r2SCAN+rVV10 gives TlAsO2 (space group Pca21) a calculated least direct gap of 3.16 eV.